First-principles data

Q: What does hybrid DFT (HSE06) give for interstitial H near the interface of nitrided SiO2 on 4H-SiC(11-20) (5.3 Å into the 4H-SiC from interface 2, bonded to 1 C + 1 Si at charge +1, bonded to 4 Si at charge -1) (remark: one site in one model; its depth differs with its charge; this method missed its lab check)?
A: The disproportionation energy U_eff for 2 D^q → D^(q+1) + D^(q−1), q = 0 is -1.20 eV.

Q: What does r2SCAN+rVV10 give for initially bare amorphous InGaZnO4, after replacing 6.0 O per nm² by 2 Br each (1.16 nm² cell) (remark: a rebuilt layer, which a real surface needn't reach; one patch of a glass that a learned potential made)?
A: The mean Bader charge before modification of surface Ga bonded to 1 Br of the added atoms is 1.93 e, the mean atoms-in-molecules (AIM) Bader charge after the modification for surface Ga having 1 added Br in its coordination shell is 1.81 e, the average initial length of the Ga–O back bonds left unbroken by the modification, for surface Ga atoms that bond to 1 added Br is 1.862 Å and the average length of the unbroken Ga–O back bonds after surface modification, for surface Ga atoms with 1 added Br attached is 1.859 Å.

Q: What does ωB97M-V//ωB97X-D3(BJ) give for the reaction of WO2Cl2 with SiH4 to form WO2(SiH3)Cl and HCl in the gas phase (remark: not checked against measurements)?
A: The activation enthalpy at 298 K relative to the separated reactants on the singlet surface is 172.3 kJ mol⁻¹.

Q: What does rev-vdW-DF2 give for solid C8H20Sb2 (SMILES C[CH2][Sb]([CH2]C)[Sb]([CH2]C)[CH2]C) (molecular crystal, space group P-1, 2 formula units per primitive cell) (remark: the crystal's bond lengths may be wrong, to judge by measurements)?
A: The mean Sb-Sb bond length is 3.035 Å, the Sb-C bond length (avg.) is 2.214 Å, the closest approach of antimony atoms in different molecules is 3.16 Å, the minimum intermolecular Sb–C distance is 3.77 Å and the minimum intermolecular Sb–H distance is 3.23 Å.

Task: estimate the r2SCAN+rVV10 result for a self-standing TiO2(100) film of 6 cationic layers derived from the bulk brookite structure (indexed on a 9.2 × 5.4 × 5.1 Å cell, with 3 HF taken up on each face per 28 Å² cell) (remark: not checked against measurements).
Answer: out-of-plane distance between metal-ion layers 1 and 2, numbered from each free surface and averaged over the two 2.378 Å, out-of-plane distance between metal-ion layers 2 and 3, numbered from each free surface and averaged over the two 2.221 Å and out-of-plane distance between metal-ion layers 3 and 4, numbered from each free surface and averaged over the two 2.367 Å

Q: What does hybrid DFT (HSE06) give for a Mo-for-As substitution (Mo_As) in monoclinic As2Se3 (space group C2/m) (on the 4i site with 6 Se neighbours at a mean 2.68 Å) (remark: this charge state isn't settled)?
A: The shortest Mo–Se separation, defect charge +3 is 2.30 Å, the Mo dopant offset from the lattice site at q = +3 is 0.04 Å, the shortest Mo–Se separation, defect charge +1 is 2.57 Å, the Mo dopant offset from the lattice site at q = +1 is 0.16 Å, the shortest Mo–Se separation, defect charge 0 is 2.60 Å and the Mo dopant offset from the lattice site at q = 0 is 0.17 Å.

Q: What does DD-PBE0 on HSE06 geometries give for B on Si's site next to C on O's site in alpha-quartz SiO2 (space group P3221) (charge -1, spin 1, about C1 symmetry, nucleus: O with 1 B at 1.47 Å and 1 Si at 1.58 Å, 2.48 Å from the atom with the most spin)?
A: The ¹⁷O Fermi contact term is -14.9 MHz, the anisotropic ¹⁷O hyperfine coupling constant b (A∥ = a + 2b) is -3.32 MHz, the oxygen-17 quadrupole coupling constant (QCC) is -6.13 MHz and the site spin magnetisation (Voronoi-cell integration) is 0.043 electrons.

Q: What does DFT (r2SCAN) give for (Zn, Si)-codoped w-GaN with Zn on 8.33% and Si on 8.33% of cation sites ((0001) film at 0% biaxial strain, one quasi-random Ga40Zn4Si4N48 cell, single domain) (remark: not checked against measurements)?
A: The e33 is 0.67 C/m², the e31 is -0.41 C/m², the e15 is -0.27 C/m² and the e31,f is -0.58 C/m².

Task: estimate the DFT (PBEsol) result for monoclinic Nb6C5 (space group C2/m) (r2SCAN structure, axes c < a < b).
Answer: ratio λ/⟨σ⟩ of mean free path to direction-averaged conductivity (constant λ) 16.2 ×10⁻¹⁶ Ω m²

Q: What does hybrid DFT (HSE06) give for oxygen vacancy near the a-HfO2/a-InGaZnO4 interface (5.2 Å into the amorphous InGaZnO4 from interface 2, at a site bonded to 1 Ga + 2 In) (remark: one site in one model)?
A: The M_tot (spin) for charge state +1 is 1 μB, the closest Ga···In approach across the vacancy at charge state +1 is 3.15 Å and the largest atomic Hirshfeld spin population, on In, charge state +1 is 0.36 μB.

Task: estimate the a collision-limit estimate on PBE0-D3(BJ) result for the gas-phase reaction Ge(CF3)Cl3 → GeCl3 + CF3 (remark: not checked against measurements).
Answer: maximum possible log10 k∞ at 200 °C, k∞ in s⁻¹ -9.5, maximum possible log10 k∞ at 300 °C, k∞ in s⁻¹ -4.4 and maximum possible log10 k∞ at 400 °C, k∞ in s⁻¹ -0.8

Q: What does DFT (PBEsol) give for tetragonal CaNi2P2 (space group I4/mmm) (remark: not checked against measurements)?
A: The product of bulk resistivity and electron mean free path for current along a, with constant mean free path is 13.7 ×10⁻¹⁶ Ω m², the c-axis ρ₀λ figure of merit in the constant-mean-free-path approximation is 9.73 ×10⁻¹⁶ Ω m² and the product of bulk resistivity and electron mean free path, averaged over current directions, with constant mean free path is 12.1 ×10⁻¹⁶ Ω m².

Q: What does RPBE//rev-vdW-DF2 give for the reaction CH3CO* + O* → CH2CO* + OH* on the Ir(211) surface (remark: not checked against measurements)?
A: The ΔE_rxn (species adsorbed separately) is 0.40 eV.

Task: estimate the CCSD(T)//ωB97X-D3(BJ) result for cleavage of the TeH–SH bond in gas-phase TeH(SH) (remark: not checked against measurements).
Answer: bond strength (BDE, 0 K) 2.07 eV

Q: What does PBEsol on HSE06 geometries give for Pt on Si's site in β-Si3N4 (space group P63/m) (charge -3, spin 1/2, about C1 symmetry)?
A: The total nitrogen spin population is 0.39 electrons, the total platinum spin population is 0.53 electrons and the total silicon spin population is 0.08 electrons.

Task: estimate the RPBE on r2SCAN+rVV10 geometries result for one Ga atom on a free-standing octahedral (1T) SnS2 monolayer missing one S atom from the upper face and a nearest S atom from the lower face (remark: the same calculation in r2SCAN+rVV10 missed its lab check; may not be converged).
Answer: ETS − E_free atom for penetration through the sheet -0.63 eV and transition-state energy for passing through the sheet, relative to an adatom on the pristine sheet 1.22 eV

Task: estimate the DD-PBE0 on HSE06 geometries result for a Ge monovacancy (V_Ge) in zinc-blende Si0.5Ge0.5 (an ordered alloy, charge -1, spin 1/2, about Cs symmetry, nucleus: Si with 3 Ge at 2.42 to 2.46 Å, with the most spin) (remark: a lower, rearranged state exists; the state is in doubt; the ground state is unsure).
Answer: site spin magnetisation (Voronoi-cell integration) 0.237 electrons

Q: What does DFT (r2SCAN) give for V_Si in zinc-blende SiC (charge +2) (remark: rough, as its electronic state depends on the k-points; a lower structure may have been missed; this charge state may not be the stable one)?
A: The d(vac–C) for the 4 C atoms closest to the vacancy is 2.11 Å.

Q: What does HSE06 (partly with r2SCAN force constants) + T-matrix and Boltzmann transport give for Se on O's site in α-Al2O3 (space group R-3c) (neutral, 1e20 defects/cm³) (remark: the same calculation in r2SCAN missed its lab check)?
A: The mean phonon-defect scattering rate τ⁻¹ at 2 THz from the mass perturbation VM alone is 0.47 ns⁻¹, the mean phonon-defect scattering rate τ⁻¹ at 3 THz from the mass perturbation VM alone is 3.3 ns⁻¹, the mean phonon-defect scattering rate τ⁻¹ at 4 THz from the mass perturbation VM alone is 19 ns⁻¹, the mean phonon-defect scattering rate τ⁻¹ at 6 THz from the mass perturbation VM alone is 140 ns⁻¹, the mean phonon-defect scattering rate τ⁻¹ at 8 THz from the mass perturbation VM alone is 68 ns⁻¹ and the mean phonon-defect scattering rate τ⁻¹ at 12 THz from the mass perturbation VM alone is 30 ns⁻¹.

Q: What does r2SCAN-D4/SMD//B3LYP-D4 give for the aqueous cleavage of the Hf-O bond of Hf(OH)3-OAl(OH)2(H2O) (a cluster model of doped or mixed HfO2) by H2O2 (keeping its O-O bond) (3 further explicit waters, etchant at 1 mol/L, a path on which the metal first binds the new group) (remark: this method missed its lab check; the metal has fewer neighbors than in many solids, so may react far more easily than its film; the metal may hold too few waters; ωB97M-V's barriers on metals are below measured ones; forms with a further bridge, which can be much lower, were left out)?
A: The largest free energy barrier at 25 °C measured from the reactants or any preceding minimum is 45.6 kJ mol⁻¹ and the log₁₀(k_TST/s⁻¹) per bond (25 °C, [etchant] = 1 M) is 4.8.

Q: What does B2GP-PLYP-D3(BJ)//ωB97X-D3(BJ) give for the gas-phase dissociation Ti(OiPr) → Ti + OiPr (remark: not checked against measurements; a ground state's spin is unsure)?
A: The bond strength (BDE, 0 K) is 3.94 eV.

Q: What does HSE06-D3//r2SCAN+rVV10 give for InMe3 adsorbed on Si(111), with one Cl on each top Si atom (coverage 0.87 per nm², intact) (remark: not checked against measurements; at best metastable, as a reacted form is lower in r2SCAN+rVV10)?
A: The energy of adsorption, negative when adsorption is favorable is -0.49 eV.

Task: estimate the ωB97X-D3(BJ) result for gaseous B(CH2SiMe3)Cl2⁺ (doublet, cation of: dichloro(trimethylsilylmethyl)borane).
Answer: energy of zero-point vibrations 3.883 eV

Task: estimate the r2SCAN+rVV10 result for a shorted MFM stack of NbN(110)/o-Hf0.5Zr0.5O2(001) (Pca21)/NbN(110) (8 cation planes thick, ordered alloy, rock-salt NbN strained to fit the film, abrupt single-domain model, polarization counted from cubic fluorite) (remark: this method missed its lab check; includes any change in the interface's bonding).
Answer: change in the interfacial barrier EC − EF on ferroelectric switching (P away from minus toward the electrode) 1.35 eV, electron barrier change ΔΦn upon switching, scaled to the thick-film limit (polarization away from the electrode minus toward it) 2.22 eV and effective screening length of the electrodes 0.180 Å

Task: estimate the ωB97M-V//r2SCAN+rVV10 result for the reaction La* + 3 Cl* + CH3COOH(g) → La vacancy + LaCl2(CH3COO)(g) + HCl(g) at a top La atom (originally bonded to 8 Cl) on LaCl3(10-10) (1.96 nm² cell) (remark: r2SCAN+rVV10 missed its lab check on which materials etch).
Answer: total reaction energy per atom removed 5.09 eV

Q: What does PBE0-D3(BJ)//ωB97X-D3(BJ) give for the gas-phase dissociative ionization e⁻ + SiBr(OMe) → Si(OMe) + Br⁺ + 2 e⁻ (remark: not checked against measurements)?
A: The thermodynamic threshold energy at 0 K is 15.69 eV.

Q: What does LAK + Landauer transport give for Al at the Σ13(510)[001] symmetric tilt GB in bcc Mo (substituting for Mo, 1.32 solute atoms per nm²) (remark: the same calculation in r2SCAN missed its lab check on pure metals' clean boundaries; may not be converged)?
A: The excess specific resistance relative to the clean boundary is 0.097 fΩ m², the specific resistance (resistance × area) is 0.721 fΩ m², the average reflection probability R is 46.2 % and the Landauer conductance per unit area is 0.6408 ×10¹⁵ S/m².

Q: What does CCSD(T)//PBE0-D3(BJ) give for the gas-phase reaction Sb(OEt)3 + HF → SbF(OEt)2 + EtOH (remark: not checked against measurements)?
A: The reaction enthalpy at 298 K is -28.7 kJ mol⁻¹.

Q: What does rev-vdW-DF2 give for a parallel bilayer of HfS2 sliding from AbC AbC to AbC BcA stacking (sites lettered from the bottom, anions in capitals) (remark: not checked against measurements; sensitive to the choice of valence shells)?
A: The interlayer binding energy (in AbC AbC stacking) is 19.09 meV/Å², the sliding barrier (out of AbC AbC stacking) is 29.06 meV per unit cell, the sliding barrier per area (out of AbC AbC stacking) is 2.565 meV/Å², the sliding barrier (out of AbC BcA stacking) is 2.90 meV per unit cell and the peak interlayer shear stress (out of AbC AbC stacking) is 482 MPa.

Q: What does HSE06 (partly with r2SCAN force constants) + T-matrix and Boltzmann transport give for an Y-for-Ga substitution (Y_Ga) in zinc-blende GaAs (space group F-43m) (neutral, 1e20 defects/cm³) (remark: the same calculation in r2SCAN missed its lab check; from a small supercell, whose images affect the defect strongly)?
A: The κ_lat at 300 K with the defects modeled as pure mass disorder is 44.4 W/(m·K) and the LTC at 300 K with the defect modelled solely by changes in interatomic force constants is 23.3 W/(m·K).

Q: What does rev-vdW-DF2 give for CH3F on a (2×2)-O overlayer at hcp hollows on Ru(0001), θ_O = 1/4 ML (coverage 0.99 per nm², intact)?
A: The shortest adsorbate–surface F–Ru distance is 2.39 Å.

Task: estimate the RPBE result for S substituting for Ir at the Σ5 (310)[001] symmetric tilt grain boundary in CsCl-type IrAl (one solute atom per 0.85 nm²) (remark: not checked against measurements; the solute relaxes over 1 Å off that site).
Answer: segregation energy at the most stable site, relative to a substitutional site in bulk IrAl (negative = favorable segregation) -1.78 eV